Simulation summary

compound; space group; theory; modulus of hydrostatic compression [GPa]
Cu1 Hf1 In1 Se3; Cmcm; DFT (r2SCAN); 37.0
Sc3Ge; P42/n; DFT (r2SCAN); 76.2
Al2 Ca1 La3; Pmc2₁; DFT (r2SCAN); 37.6
Al3 O8 Pb2 Sm1; Pn-3m; DFT (r2SCAN); 108
C₁₁H₁₁CuNO₇; P-1; r²SCAN+rVV10; 16.7
Ag1 Br5 Pb2; C2/c; r²SCAN+rVV10; 34.6
Cs2 Li2 O4 Ti1; P-1; DFT (r2SCAN); 37.8
Al1 Cu1 S1 Se1; I2₁2₁2₁; DFT (r2SCAN); 79.6
Al1 Mo2 V2; C2/m; DFT (r2SCAN); 191
Ba1 P1 Sb2; C2/m; r²SCAN+rVV10; 36.5
Al2GeS4; Cccm; DFT (r2SCAN); 45.6
Mn1 V8; I4/mmm; DFT (r2SCAN); 138